With r2SCAN+rVV10, we obtain for the ligand transfer F* + SiHCl(CH3)2 → Cl* + SiHF(CH3)2, which hands Cl to a top Hf atom (originally bonded to 5 F and 3 O) on fluorinated m-HfO₂(1̄11) with 18.3 F/nm² (1.31 nm² cell) (remark: the ligand ends on another atom; the starting site has a lower form; the surface is metastable, as it has a lower form) a Cl-Hf distance in the product between the atoms that were meant to bond of 4.29 Å.